Calculated properties

zinc-blende Si0.5Ge0.5, substitutional gold impurity at the silicon site, ordered alloy, total magnetic moment 0 μB for q = -1 and 1 μB for q = -2
functional: DD-r²SCAN
remark: the spin is unsure; the same atoms are lower as another defect
E(2−/−) - E_VBM: 0.94 eV
E_CBM - E(2−/−): 0.16 eV

monoclinic ZrO2, nitrogen interstitial defect, total spin moment of 0 μB in the +1 charge state and 1 μB in the 0 charge state, with a metastable structure in the +1 charge state
functional: HISS
remark: one charge is never the lowest (negative U); this method missed its lab check
E(0/+) - E_VBM: 3.00 eV
E_CBM - E(0/+): 3.14 eV

diamond-cubic Ge, boron–vacancy pair, total magnetic moment 0 μB for q = -1 and 1 μB for q = -2
functional: HSE06 hybrid DFT
remark: the spin is unsure; the pair isn't bound at some charges; depends on the cell's size
E(2−/−) - E_VBM: 0.42 eV
E_CBM - E(2−/−): 0.37 eV

Au atom inserted into amorphous La2O3, most stable site in each amorphous cell, cell-averaged
functional: PBEsol on r²SCAN geometries
remark: not checked against measurements; a learned potential made the glass; a charge between them is left out, as it didn't stay on the guest
E(+/3+) - E_VBM: 0.43 eV

alpha-quartz SiO2 (P3_221), substitutional carbon impurity at the silicon site adjacent to a substitutional nitrogen impurity at the oxygen site, energetically preferred configuration in each charge state
functional: HSE06 hybrid DFT
remark: not checked against measurements
E(−/0) - E_VBM: 3.92 eV
linear pressure coefficient of ε(0/-1) − E_VBM: 36 meV/GPa
pressure coefficient of E_C − ε(0/-1): 69 meV/GPa

anatase TiO2, substitutional yttrium impurity at the titanium site, total magnetic moment 1 μB for q = 0 and 0 μB for q = -1
functional: DD-r²SCAN
remark: the same atoms are lower as another defect
E(−/0) - E_VBM: 1.19 eV
E_CBM - E(−/0): 2.78 eV

4H-SiC (P6_3mc), substitutional aluminum impurity at the silicon site adjacent to an oxygen interstitial defect, energetically preferred configuration in each charge state
functional: DD-r²SCAN
remark: not checked against measurements
E(−/0) - E_VBM: 1.58 eV
linear pressure coefficient of ε(0/-1) − E_VBM: 5 meV/GPa
pressure coefficient of E_C − ε(0/-1): -2 meV/GPa

monoclinic HfO2 (P21/c), Ti on Hf's site next to interstitial Li, net spin 1 μB at charge 0 and 2 μB at charge -1
functional: HISS
remark: this method missed its lab check
E(−/0) - E_VBM: 5.45 eV
E_CBM - E(−/0): 1.12 eV

extra Sc atom in organosilicate low-k glass (SiCOH) with one methyl group bonded to each Si, most stable site in each amorphous cell, cell-averaged
functional: DD-PBE0 on r²SCAN geometries
remark: not checked against measurements; the glass is a bond-switching model
E(+/2+) - E_VBM: 4.28 eV
E(0/+) - E_VBM: 6.96 eV

Zn2SnO4 (P4_122), copper interstitial defect
functional: r²SCAN with HSE06 band edges + a hydrogenic model with r²SCAN's band mass
remark: a lower state may be missing; less sure for a partly filled d or f shell; the host's gap may be too narrow
E(0/+) - E_VBM: 3.24 eV
E_CBM - E(0/+): 0.03 eV

ordered Mg0.125Zn0.875Se (F-43m), substitutional ruthenium impurity at the magnesium site, alloy with ordered site occupancies
functional: HSE06 hybrid DFT
remark: less sure for a partly filled d or f shell; the host's gap may be too narrow
E(+/2+) - E_VBM: 0.46 eV
E_CBM - E(+/2+): 2.04 eV
E(0/+) - E_VBM: 0.95 eV
E_CBM - E(0/+): 1.55 eV
E(−/0) - E_VBM: 1.95 eV
E_CBM - E(−/0): 0.55 eV

cubic Y2O3 (Ia-3), Ge on Y's site next to Hf on Y's site, in its lowest form at each charge
functional: HSE06 hybrid DFT
remark: its two charges lie on unlike sites or axes; not checked against measurements
E(−/0) - E_VBM: 4.82 eV
linear pressure coefficient of ε(0/-1) − E_VBM: 29 meV/GPa
pressure coefficient of E_C − ε(0/-1): 0 meV/GPa

tetragonal BaTiO3, palladium interstitial defect
functional: r²SCAN with HSE06 band edges
remark: the perfect host is probably unstable at 0 K; not converged with the cell's size; a lower state may be missing; less sure for a partly filled d or f shell; a charge may not be stable; the host's gap is unsure
E(3+/4+) - E_VBM: 0.38 eV
E_CBM - E(3+/4+): 2.93 eV

isolated Co adatom on an unsupported 1T-HfS2 monolayer
functional: r²SCAN+rVV10+SOC
remark: a shallow level, mostly set by the cell's size; depends on the cell's size; such values missed their lab check
E(0/+) - E_VBM: 1.22 eV
E_CBM - E(0/+): 0.34 eV
defect level ε(+1/0) with respect to the vacuum level: -5.42 eV

diamond cubic Si (Fd-3m), Au on Si's site next to Ga on Si's site, net spin 1 μB at charge +1 and 2 μB at charge 0
functional: HSE06 hybrid DFT
remark: the spin is unsure
E(0/+) - E_VBM: 0.19 eV
E_CBM - E(0/+): 0.95 eV

ordered Hf0.5Zr0.5O2 (Pc), substitutional iron impurity at the hafnium site, total magnetic moment 5 μB for q = -1 and 4 μB for q = -2
functional: r2SCAN meta-GGA
remark: this method missed its lab check
E(2−/−) - E_VBM: 2.94 eV
E_CBM - E(2−/−): 1.52 eV

ordered Ga0.75Al0.25P (P-43m), substitutional cerium impurity at the aluminum site, alloy with ordered site occupancies
functional: r²SCAN with HSE06 band edges
remark: less sure for a partly filled d or f shell; not checked against measurements
E(0/+) - E_VBM: 0.56 eV
E_CBM - E(0/+): 1.73 eV

α-Al2O3, substitutional tellurium impurity at the oxygen site, total magnetic moment 0 μB for q = +2 and 1 μB for q = +1
functional: DD-r²SCAN
E(+/2+) - E_VBM: 4.49 eV
E_CBM - E(+/2+): 5.66 eV

Fe_W+O_Se complex, two substituents on neighbouring sites, in isolated free-standing monolayer 2H-WSe2
functional: rev-vdW-DF2
remark: such values missed their lab check
E(−/0) - E_VBM: 1.23 eV
E_CBM - E(−/0): 0.37 eV
defect level ε(0/-1) with respect to the vacuum level: -4.09 eV
E(2−/−) - E_VBM: 2.04 eV
E_CBM - E(2−/−): -0.44 eV
defect level ε(-1/-2) with respect to the vacuum level: -3.27 eV

rhombohedral LaAlO3 (R-3c), substitutional antimony impurity at the aluminum site, total magnetic moment 1 μB for q = +1 and 0 μB for q = 0
functional: HSE06 hybrid DFT
remark: one charge is never the lowest (negative U)
E(0/+) - E_VBM: 3.83 eV
E_CBM - E(0/+): 1.63 eV

cubic GaP, substitutional hafnium impurity at the gallium site, energetically preferred configuration in each charge state
functional: DD-r²SCAN
remark: not checked against measurements
E(0/+) - E_VBM: 1.54 eV
linear pressure coefficient of ε(+1/0) − E_VBM: -8 meV/GPa
pressure coefficient of E_C − ε(+1/0): -10 meV/GPa

hexagonal La2O3, substitutional cobalt impurity at the lanthanum site, total spin moment of 3 μB in the -1 charge state and 2 μB in the -2 charge state, with a metastable structure in the -2 charge state
functional: DD-r²SCAN
remark: it has rearranged away from the named sites
E(2−/−) - E_VBM: 4.84 eV
E_CBM - E(2−/−): 1.20 eV

monoclinic Ga2O3, substitutional calcium impurity at the gallium site adjacent to an oxygen vacancy defect, O site with 3 Ga neighbours at a mean 1.91 Å and Ga site with 6 O neighbours at a mean 2.00 Å, magnetic moment 1 μ_B at q = 0 and 0 μ_B at q = -1, metastable configuration at q = -1
functional: HSE06 hybrid DFT
remark: one charge is never the lowest (negative U)
E(−/0) - E_VBM: 3.20 eV
E_CBM - E(−/0): 1.01 eV

ordered AlSb0.125As0.875 (F-43m), substitutional zinc impurity at the aluminum site, ordered alloy, 16e site, 3 As + 1 Sb neighbours at a mean 2.49 Å
functional: DD-RSH-CAM
remark: may be too deep; a less sure level; this method missed its lab check
E(−/0) - E_VBM: 0.50 eV
E_CBM - E(−/0): 1.29 eV